Computed values

Cd4MgZnSe5Te in Cm, -3% biaxial strain in the (001) plane, other dimensions held
functional: r²SCAN
ΔE vs. the undeformed cell: 18.77 meV per atom
average in-plane normal stress (+ tensile, − compressive): -3.756 GPa